Formula & Space group & Theory & α$_L$ (directional mean, 300 K, PBEsol) [10⁻⁶/K] & Linear thermal expansivity α averaged from 300 K to 1000 K using the PBEsol functional [10⁻⁶/K] & Average Grüneisen parameter at 300 K (PBEsol) & PBEsol thermal pressure coefficient at 300 K [MPa/K] \\
\hline
Ti6PdAu & Pm-3 & PBEsol, quasi-harmonic to first order & 9.4 & 10.1 & 1.66 & 4.19 \\